Computed values

formula; system; functional; remark; quadrupole coupling C_Q of ¹⁷O [MHz]; field-gradient asymmetry η
amorphous InGaZnO4 generated with a cooling rate of 270 K/ps; "O atom (bonded to 2 In and 2 Zn; 2.89 Å from the defect) at interstitial H (charge +1; as a hydroxyl; nearest metals Ga at 2.5 Å, Ga at 2.6 Å, Ga at 2.7 Å, In at 2.8 Å and Zn at 2.8 Å)"; r2SCAN meta-GGA; "such values missed their lab check; a learned potential made the glass; the sign means little, as η is near 1"; -2.82; 0.91